Formula, Space group, Case, Functional, Remark, Result
a-InZnO (In:Zn = 1:3), -, "O atom (bonded to 2 In and 2 Zn; 2.88 Å from the defect) at an O vacancy holding one H (charge +1; as H on metal; the missing O was bonded to 2 In and 2 Zn; nearest metals Zn at 1.8 Å, In at 2.2 Å, In at 2.4 Å, Zn at 2.6 Å and Zn at 3.0 Å)", r2SCAN meta-GGA, such values missed their lab check; a learned potential made the glass, C_Q (e²qQ/h) of ¹⁷O 2.48 MHz; EFG tensor asymmetry 0.55
m-HfO2, -, "B interstitial defect (B(i)), charge +3, atom: Hf with 7 O at 2.02 to 2.28 Å and 1 B at 2.36 Å, 2.4 Å from the defect", r2SCAN ΔSCF, "such values missed their lab check, which had only other elements; the frozen core may make Hf's shifts 10 to 20% too large", ΔEB(Hf 4f) relative to the perfect crystal 0.97 eV; Hf 4f initial-state CLS vs. defect-free bulk 0.97 eV; screening contribution to the Hf 4f binding-energy shift with respect to the pristine crystal 0.00 eV
precursor complex in the gas-phase ligand metathesis of SiH2I2 with AlCl3 giving SiHClI2 and AlHCl2, -, spin singlet, ωB97M-V//ωB97X-D3(BJ), not checked against measurements, ΔH(298 K) relative to separated reactants -44.6 kJ/mol
second transition state in the aqueous cleavage of the Si-N bond of Si(OH)2-NH in the ring Si(OH)2NH(SiH2NH)2 (a cluster model of silicon nitride) by HF2⁻, -, "3 further explicit waters, etchant at 1 mol/L, associative path; at this point: Si-N breaks", B3LYP-D4/C-PCM, -, Si–N_LG distance (LG: leaving group) 2.392 Å; modulus of the imaginary frequency ωi 172 1/cm
gaseous ZrO, -, name: zirconium monoxide, ωB97M-V without VV10//ωB97X-D3(BJ), not checked against measurements; a ground state's spin is unsure; spin-contaminated, static electronic polarizability (αxx + αyy + αzz)/3 14.7 Å^3
[Cu(H2O)6]²⁺ + C5H5N = [Cu(C5H5N)(H2O)4]²⁺ + 2 H2O (aqueous), -, "ligand, in any protonation state: pyridine", r2SCAN-D4/SMD//B3LYP-D4 with no outer waters, the same calculation in ωB97M-V/SMD missed its lab check; the method's mean absolute error on like measurements is 8.8 log units, binding constant expressed as log10 K at 25 °C 5.5
elementary step Al(iPr-MeAMD)I2* → AlI2* + iPr-MeAMD* over CoAl(110) with mixed Al/Co termination, -, "iPr-amd: N,N'-diisopropylacetamidinate", harmonic transition-state theory on r2SCAN+rVV10//rev-vdW-DF2, "the same calculation in rev-vdW-DF2 missed its lab check on barriers; an adsorbate has partly split; only an estimate, as no saddle converged; the slab's lower magnetic state isn't used; further bonds break past the saddle", log10 of the forward rate constant in s⁻¹ at 200 °C -28.7; log10 of the forward rate constant in s⁻¹ at 300 °C -21.8; log10 of the forward rate constant in s⁻¹ at 400 °C -16.9
NiAl, Pm-3m, "(6 -1 1)-oriented surface, unreconstructed, vicinal to Al-ended (100), lowest-energy edge termination in PBEsol at midway chemical potentials, whose least coordinated atom is Al with 7 neighbours, with 1 fewer Al atom per period than the crystal and its terraces would have", r2SCAN+rVV10 on rescaled PBEsol geometries, not checked against measurements, E_vac − EF 4.21 eV
bare TiN(100) versus amorphous SiO2 with 4.1 OH per nm², -, "initial uptake of MoCl5 after the inhibitor dichlorodimethylsilane (100 Pa; a layer with a one-molecule gap in each cell wherever it stays), precursor at 10 Pa", transition-state theory on r2SCAN+rVV10 (no better than guessing on published processes), "this method missed its lab check on sticking probabilities; first steps on ideal surfaces, not a film's selectivity; one patch of a glass that a learned potential made; the slab has a lower form; this approach missed its lab check on selectivity; uptake on SiO2 may be too low; uptake on TiN(100) may be too high", "lg of the uptake rate on TiN(100) relative to that on SiO2, at 250 °C 1.0; lg of the uptake rate on TiN(100) relative to that on SiO2, at 400 °C 1.8"
clean RuAl(110) slab, -, "O atom (bonded to N, and to Ru of the surface) of intact adsorbed N2O, surface concentration Γ = 1.00 nm⁻²", r2SCAN on r2SCAN+rVV10 geometries, "at best metastable, as a reacted form is lower", "initial-state Bader charge of O (no core hole) -0.59 e; final-state partial charge on O from Bader analysis, including the charge of the core hole -0.45 e; Bader electrons gained by the adsorbate upon core-hole creation (overestimates the charge transfer) 0.81"
perovskite SrTiO3 with 1 Hf for Ti in 4 formula units, -, "(001) film at 0% biaxial strain, space group P1, pseudocubic axes a ≤ b, single domain at 0 K and fixed strain", r2SCAN+rVV10 with PBEsol's Born charges and ε∞, "this method missed its lab check; for one orientation of the dopants; the cell is polar, so this may be a frozen ferroelectric's response; omits the quantum motion that keeps real SrTiO3 non-polar", "out-of-plane differential permittivity averaged over fields from −1 to +1 MV/cm 57.2; field-induced polarization perpendicular to the film at 1 MV/cm, for the stiffer field polarity 4.12 μC cm⁻²; stored energy density at an out-of-plane field of 1 MV/cm in the stiffer direction 2.07 J/cm³"
bare Al(111) slab, -, "N atom (bonded to 3 H, and to Al of the surface) of intact adsorbed NH3, surface concentration Γ = 0.91 nm⁻²", r2SCAN ΔSCF on r2SCAN+rVV10 geometries, not checked against measurements, "N 1s binding energy shift relative to N bonded to 3 H in gas-phase NH3, with the work function of the adsorbate-free surface added -0.60 eV; initial-state (IS) shift of the N 1s core-electron binding energy from that of N attached to 3 H in gaseous NH3, corrected by adding the adsorbate-free surface's work function 2.90 eV; relaxation contribution to the N 1s chemical shift relative to N bonded to 3 H in the free NH3 molecule, after addition of the adsorbate-free substrate's work function -3.50 eV"
a-GaZnO (Ga:Zn = 1:1), -, "O atom (bonded to 1 Ga and 3 Zn; 2.77 Å from the defect) at interstitial H (charge -1; as a hydroxyl; nearest metals Ga at 2.4 Å, Zn at 2.4 Å, Zn at 2.7 Å, Zn at 3.1 Å and Zn at 3.2 Å)", HSE06 on r2SCAN geometries, "such values missed their lab check; a learned potential made the glass; metals trap two of the electrons, and in HSE06 such forms are almost never as stable as charge +1; includes a lasting rearrangement of the glass", C_Q (e²qQ/h) of ¹⁷O 4.45 MHz
Cl-terminated Ge(001)-(2×1), -, "reaction GeH2(g) + Cl* → GeH2Cl* (insertion in a surface bond) at a surface Ge atom, A = 2.56 nm² per surface cell", rev-vdW-DF2//r2SCAN+rVV10, not checked against measurements; a barrierless path may exist; a lower path may exist, activation barrier from the adsorbed state 0.03 eV; ETS relative to separated reactants -0.64 eV; reverse activation energy 1.41 eV; max(Ej − Ei) over all states i and later states j of the reaction path 0.03 eV
TiRuGe, Ima2, "structure optimized with r2SCAN, axes chosen so that b > a > c", LAK + Boltzmann transport with a constant mean free path, the same calculation in r2SCAN missed its lab check; so anisotropic that a polycrystal's value can lie far from the mean, "ordinary RH at 295 K (H ∥ a, low-field limit, negative if electron-like) -6.61 ×10⁻¹⁰ m³/C; ordinary Hall coefficient R0 at 295 K in a weak field parallel to b (negative for electron-like carriers) 11.6 ×10⁻¹⁰ m³/C; ordinary weak-field Hall coefficient at 295 K with the field along the c axis (negative for electron-like carriers) -12.8 ×10⁻¹⁰ m³/C; orientationally averaged weak-field ordinary Hall coefficient at 295 K -2.58 ×10⁻¹⁰ m³/C"
surface reaction MoO2Br2(ads) + Zn(ads) → MoO2Br(ads) + ZnBr(ads) on Mo(110), -, -, harmonic transition-state theory on r2SCAN+rVV10//rev-vdW-DF2, "the same calculation in rev-vdW-DF2 missed its lab check on barriers; only an estimate, as no saddle converged", "log10 of the forward rate constant in site⁻¹ s⁻¹ at 200 °C and unit coverages -3.3; log10 of the forward rate constant in site⁻¹ s⁻¹ at 300 °C and unit coverages -0.5; log10 of the forward rate constant in site⁻¹ s⁻¹ at 400 °C and unit coverages 1.6; log10(k_rev/s⁻¹) at 300 °C, per site at unit coverages 2.6"
gas-phase dissociative ionization e⁻ + GaMe(NMe2)2 → GaMe(NMe2)⁺ + NMe2 + 2 e⁻, -, -, PBE0-D3(BJ)//ωB97X-D3(BJ), not checked against measurements, thermodynamic threshold energy at 0 K 9.14 eV
MnP-type NiSi, -, "Si-vacancy-assisted migration of Si-site As, path: the lowest for long-range travel along one line", DFT (PBEsol), not checked against measurements, "lowest principal value of the elastic dipole difference, saddle point minus orientation-averaged ground state (positive = expansive) 1.4 eV; intermediate principal value of the saddle-point elastic dipole tensor relative to the orientation-averaged ground state (positive = expansive) 5.5 eV; ΔP_max, largest principal elastic dipole of the transition state after subtracting the orientation-averaged ground-state dipole (positive for dilatation of the crystal) 9.8 eV"
"TiN (100), bare", -, "reaction Ru(EtCp)(dmpd) → Ru(dmpd)* + EtCp* (Ru(EtCp)(dmpd) = (2,4-dimethylpentadienyl)(ethylcyclopentadienyl)ruthenium) at a full inhibitor layer of pyridine (bound by pyridine → C5H4N* + ½ H2; 4.5 per nm²), less one molecule per cell,, A = 1.78 nm² per cell", optB88-vdW//r2SCAN+rVV10, "not checked against measurements; from a constrained structure, not a true saddle; its electronic state is in doubt", Ea from the adsorbed state 6.29 eV
amorphous InGaZnO4 (cooled at 270 K/ps), -, "Zn atom (bonded to 4 O at 1.91 to 1.99 Å), defect-free, quenched sample 2", LAK on r2SCAN geometries, such values missed their lab check; a learned potential made the glass, C_Q(⁶⁷Zn) 25.1 MHz
an adlayer of SiCl on Si-terminated NbSi2(10-12), -, 1.53 nm² cell, rev-vdW-DF2, not checked against measurements; the surface itself rearranges; at best metastable in rev-vdW-DF2, "average formation energy per adsorbate at a coverage of 11.1 nm⁻², relative to gas-phase SiH4, HCl and H2 -0.97 eV"
complex of Ta_W and a nearby H adatom in unsupported monolayer 2H-WS2, -, -, HSE06 hybrid DFT, the same atoms are lower as another defect; not checked against measurements, "formation energy when neutral (from bcc Ta, H2 gas and bcc W) -0.31 eV"
gas-phase reaction SiCl(CH3)3 + SiH(OSiH3)3 → SiH(CH3)3 + SiCl(OSiH3)3, -, second reactant: a molecular model of a hydride; surface modeled: silica, transition-state theory with Eckart tunneling on r2SCAN-D4//ωB97X-D3(BJ), not checked against measurements, log10(k∞/cm³ molecule⁻¹ s⁻¹) at 100 °C -39.1; log10(k∞/cm³ molecule⁻¹ s⁻¹) at 200 °C -34.2; log10(k∞/cm³ molecule⁻¹ s⁻¹) at 300 °C -30.9; log10(k∞/cm³ molecule⁻¹ s⁻¹) at 400 °C -28.6
a-GaZnO (Ga:Zn = 1:5), -, "Zn atom (neighbours O at 1.97, 2.02 and 2.06 Å; H at 1.62 Å; nearest metal Zn at 2.69 Å; 1.62 Å from the defect) at interstitial H (charge -1; as H on metal; nearest metals Zn at 1.6 Å, Zn at 1.7 Å, Zn at 3.2 Å, Zn at 3.2 Å and Zn at 3.2 Å)", HSE06 on r2SCAN geometries, such values missed their lab check; a learned potential made the glass; usually not the lowest form at this charge, C_Q(⁶⁷Zn) -20.4 MHz; EFG tensor asymmetry 0.52
"Ru–O bond cleavage in adsorbed RuO on Ru(10-15), leaving Ru* and O*", -, -, rev-vdW-DF2, this method missed its lab check, activation energy (Ea) relative to the adsorbed reactant state 0.81 eV
zinc blende AlN with Lu on 25% of the cation sites, -, "stress-free, one quasi-random Al36Lu12N48 cell", DFT (PBEsol), not checked against measurements, cell length a 4.551 Å
O vacancy in amorphous In–Ga–Zn–O with a cation ratio In:Ga:Zn of 2:1:2, -, "sample #4, 161 atoms", HSE06 (relaxed in HSE06) + transition-state theory with r2SCAN prefactors, a learned potential made the glass; not checked against measurements; corrected for the glass's own relaxation, "activation energy Ea for diffusion of the defect with charge +2 between 100 and 400 °C 1.46 eV; log10 of the diffusion prefactor in cm²/s (charge +2, 100 to 400 °C) -1.3"
"Cr–Ta pair (neutral atoms, isolated)", -, "lowest-lying state found, central collision (b = 0), energy in the centre-of-mass frame", scalar-relativistic ωB97M-V, "not checked against measurements; lacks spin-orbit coupling, which matters here", distance of closest approach at 1 eV 1.712 Å; distance of closest approach at 3 eV 1.601 Å; distance of closest approach at 10 eV 1.425 Å; distance of closest approach at 30 eV 1.250 Å; distance of closest approach at 100 eV 1.034 Å
Cu, Fm-3m, "Cl_Cu-N_i pair, supercell with 108 lattice sites", RPBE on rescaled r2SCAN geometries, not checked against measurements, E_bind for the most energetically favourable geometry found (positive if bound) 0.262 eV
gaseous In(tfac), -, tfac: trifluoroacetylacetonato, ωB97M-V//PBE0-D3(BJ), -, ground-state spin multiplicity (2S+1) 1
gas-phase reaction e + SeCl(SH) → SH⁺ + SeCl + 2e, -, -, CCSD(T)//ωB97X-D3(BJ), not checked against measurements, thermodynamic threshold energy at 0 K 12.69 eV
gas-phase reaction GeMe3(Me-amd) → GeMe2(Me-amd) + Me, -, "Me-amd: N,N'-dimethylacetamidinato", a collision-limit estimate on r2SCAN-D4//PBE0-D3(BJ), not checked against measurements, "upper-bound log10 k(p→∞) at 200 °C, with k in s⁻¹ -14.6; upper-bound log10 k(p→∞) at 300 °C, with k in s⁻¹ -8.7; upper-bound log10 k(p→∞) at 400 °C, with k in s⁻¹ -4.6"